First-principles data

Crystal & Symmetry & System & Method & Remark & Result & measured \\
\hline
Ti6Ni7Al8Si8 & Fm-3m & - & DFT (r2SCAN) & - & average volume per atom 13 Å3/atom & - \\
alpha-Mg3Bi2 & - & - & r2SCAN+rVV10 & - & average volume per atom 28 Å3/atom & - \\
Mg4Fe3O7 & R3 & - & r2SCAN+rVV10 & - & maximum magnetic moment on an individual atom 3.41 Bohr magnetons; μ0M 0.00 T; energy by which FM order is favored over the best competing order -16 meV per magnetic atom & - \\
Ag2BaGeS4 & I-42m & - & hybrid DFT (HSE06) & - & theoretical Eg 1.6 eV & band gap = 2.02 eV (tetragonal) \\
wurtzite-stannite Cu2HgGeS4 & - & - & DFT (r2SCAN) & - & energy liberated on incorporation of O2 4.73 eV per molecule; first-step O2 uptake by mass 1.2 % & - \\
TlF & P-43m & - & hybrid DFT (HSE06) & - & theoretical direct band gap 3.22 eV & - \\
RuRh3ZnAl3 & R-3m & - & DFT (r2SCAN) & - & E_f -0.9 eV atom⁻¹ & - \\
AgCoF3 & Cmmm & - & r2SCAN+U & - & average volume per atom 12 Å3/atom & - \\
Ta2N & Pnnm & - & DFT (PBE) & - & E_f -0.9 eV atom⁻¹ & Ta2N (phase not stated): formation enthalpy = -65 kcal/mol, or -0.94 eV/atom (298 K) \\
YFe2Co3 & P6/mmm & transition: Curie & r2SCAN linear response, mean field & - & mean-field Curie temperature from linear-response theory 2575 K & - \\
CaFe2B2 & I4/mmm & - & DFT (PBE) & - & average volume per atom 13 Å3/atom & - \\
CoNbO4 & C2/m & - & DFT (PBE) & - & volumetric mass density 4.97 g/cm³; energy relative to competing phases 45 meV per atom; E_coh per atom 6.03 eV atom⁻¹ & - \\
PdTiF6 & R-3 & transition: Néel & PBE linear response, Monte Carlo & - & antiferromagnetic ordering temperature T_N from linear-response exchange parameters 47 K & - \\
Cs4CdBi2 & P42/mnm & - & r2SCAN+rVV10 & - & volumetric mass density 4.69 g/cm³; energy relative to competing phases 79 meV per atom; E_coh per atom 1.79 eV atom⁻¹ & - \\
Mn5P2Te2 & P-3m1 & - & DFT (r2SCAN) & - & average volume per atom 20 Å3/atom & - \\
LiMn2SnN & P4/mmm & - & DFT (PBE) & - & volumetric mass density 6.57 g/cm³; energy relative to competing phases -2 meV per atom; E_coh per atom 3.87 eV atom⁻¹; total DOS at the Fermi energy 0.39 per eV per atom & - \\
Li2NdGa & Fm-3m & - & DFT (r2SCAN) & - & average volume per atom 19 Å3/atom & - \\
AuInTe2 & I-42m & - & r2SCAN+rVV10 & - & compression modulus 23 GPa & - \\
EuAlHO2 & P4/mmm & - & r2SCAN+U, with Eu²⁺ and U = 5 eV & - & r2SCAN+U band gap including 4f electrons 1.89 eV & - \\
Cu3O4 & C2/m & - & r2SCAN+rVV10 & the magnetic order is undecided & maximum magnetic moment on an individual atom 0.26 Bohr magnetons; μ0M 0.16 T; absolute spin polarisation at the Fermi level 53 %; energy by which FM order is favored over the best competing order 0.0 meV per magnetic atom & - \\
CoTeSe & Pmn21 & - & DFT (r2SCAN) & - & volumetric mass density 7.40 g/cm³; energy relative to competing phases 10 meV per atom; E_coh per atom 3.42 eV atom⁻¹; total DOS at the Fermi energy 0.25 per eV per atom & - \\
TlP4F & P21/m & - & r2SCAN+rVV10 & - & E_f -0.6 eV atom⁻¹ & - \\
Mn2TeO6 & P42/mnm & - & DFT (r2SCAN) & - & maximum magnetic moment on an individual atom 3.32 Bohr magnetons; μ0M 0.00 T; energy by which FM order is favored over the best competing order -38.9 meV per magnetic atom & - \\
VO & Pbcm & - & DFT (r2SCAN) & - & theoretical Eg 1.7 eV & - \\